{"compound": "ScTaN2F2", "space_group": "P-4m2", "method": "SevenNet-0 (machine-learned potential)", "volume per atom [Å³ per atom]": 11.4}
{"compound": "SnGeO2", "space_group": "P4/nmm", "system": "+1.5% biaxial strain in the (001) plane", "method": "LDA", "volume per atom [Å³ per atom]": 15.3}